Calculated properties

crystal; symmetry; system; method; result
Ti3V2C5; -; (010) slab, approximately 8 Å thick; BLYP; theoretical band gap 0.00 eV
trigonal TaSn2Pt2Se10; P-3m1; Ta_Sn^{0} defect, simulation box of 45 atoms; optB88-vdW; D(E) averaged from about 0.4 eV below to about 0.4 eV above E_F 0.249 states/eV per atom